Relaxed structures from a DFT study of the gas-phase abstraction Si(CH3)3(N(CH3)2) + Br → Si(CH3)3(N(CH2)(CH3)) + HBr

They can include metastable forms and fragments. Learned potentials proposed many of the starting structures.

The reactants' complex (1 Br, 5 C, 15 H, 1 N and 1 Si atoms, doublet), relaxed in ωB97X-D3(BJ):
23
pbc="F F F"
C 1.404 -1.548 0.501
H 1.47 -2.342 1.26
H 2.201 -0.82 0.699
H 1.563 -1.996 -0.499
N 0.102 -0.898 0.578
C -1.008 -1.837 0.48
H -0.899 -2.625 1.24
H -1.958 -1.318 0.66
H -1.037 -2.309 -0.521
Si -0.08 0.683 -0.241
C -1.726 1.418 0.213
H -1.797 2.427 -0.225
H -2.57 0.831 -0.18
H -1.833 1.505 1.304
C 1.34 1.784 0.24
H 2.304 1.414 -0.141
H 1.176 2.783 -0.196
H 1.406 1.888 1.332
C -0.023 0.34 -2.082
H -0.839 -0.329 -2.397
H -0.13 1.282 -2.645
H 0.932 -0.119 -2.382
Br 0.001 -0.213 3
